Computed values

Within SevenNet-0 (machine-learned potential), Co2 Fe3 Pd2 in R3m, rhombohedral (-2.4% uniaxial strain parallel to [0001]) is found to have an E_strain of 6.652 meV atom⁻¹ and a uniaxial stress (+ tensile, − compressive) of -6.510 GPa.